DFT results

Formula; Method; Hirshfeld charge of Ti in the first product [e]; r(C–H) for the bond formed in the second product [Å]; Mayer bond order of the new C-H bond in the second product; Hirshfeld partial charge q(C) in the second product [e]
the gas-phase abstraction Ti(CH3)2Cp2 + CH3 → Ti(CH2)(CH3)Cp2 + CH4; ωB97X-D3(BJ); 0.31; 1.10; 1.00; -0.17